DFT results

Na2Li4PSb in Pmm2
functional: HSE06
lowest optical phonon at the zone centre (negative if imaginary): 79.91 cm⁻¹

NiB2 in P63/mmc
functional: HSE06
density of states within about 0.2 eV of the Fermi level: 0.306 states/eV per atom

rhombohedral yttrium nitride Y2N in R-3m
functional: r2SCAN
computed band gap: 0.00 eV

tetragonal NiCuIn4 intermetallic in I422
functional: PBEsol
lowest optical phonon at the zone centre (negative if imaginary): 83.31 cm⁻¹
resistivity from phonons at 300 K (in the basal plane): 9.221 μΩ cm
resistivity from phonons at 300 K (along c): 10.94 μΩ cm
electron-phonon coupling constant λ: 0.460
electrons' mean free path at 300 K: 10.31 nm

tetragonal Cu2Bi2O2SSe in P4mm
functional: PBEsol+D3(BJ)
volume: 15.6 Å³ per atom

monoclinic Mg2HgZnTeS3 in Cm
functional: HSE06
computed band gap: 2.26 eV

monoclinic Sn2Si7Ge in Cm
functional: r2SCAN
hole mass (harmonic mean over directions): 0.175 m_e
highest zone-centre vibration of the computed cell: 491.6 cm⁻¹
energy of mixing from SnSi4 and SnGe4 in the C2/m structure: 5.944 meV/atom

tetragonal Al3AsSb2 in I-4m2, ε_biax = -3.6% in the (001) plane
functional: PBEsol
energy relative to the unstrained cell: 20.85 meV/atom
mean in-plane stress, positive in tension: -3.577 GPa